{"formula": "hydrogen-passivated Si(100)-2×1 surface with one hydrogen atom on each dimer atom", "case": "etch step (*O)(*Si)(*SiH)SiH + F2(g) → (*O)(*SiH)SiHF + *SiF (F2 breaking the Si-Si back bond; O inserted in one of its back bonds), computational cell spanning 1.18 nm² in the surface plane", "xc": "HSE06-D3(BJ)//r2SCAN+rVV10", "remark": "its k-points omit Γ, so the gap may be too wide", "theoretical energy gap Eg of the thin slab with its surface states prior to the reaction [eV]": 2.29, "slab HOMO energy vs. vacuum before the reaction step [eV]": -5.59, "energy of the lowest unoccupied state of the initial slab, referenced to vacuum [eV]": -3.31, "theoretical thin-slab band gap including surface states after the reaction step and removal of any gaseous product [eV]": 2.29, "vacuum-referenced energy of the slab's highest occupied state after reaction and desorption of any volatile product [eV]": -5.73, "vacuum-referenced energy of the slab's lowest unoccupied state after reaction and desorption of any volatile product [eV]": -3.44}